Simulation summary

Task: estimate the optB88-vdW result for ordered Sc2TiMg0.5Zn0.5N [#139] (remark: doubtful: it includes the strain energy of another functional's geometry).
Answer: E_mix (ref. Sc2TiZnN and Sc2TiMgN, both P4/mmm) 9.416 meV per atom